Q: What does r2SCAN+rVV10 give for propene adsorbed on α-cristobalite SiO2(101) with 4.9 single silanols per nm² (coverage 0.61 per nm², intact)?
A: The shortest adsorbate-surface C(ads)···H(surf) contact (non-bonded) is 2.18 angstrom.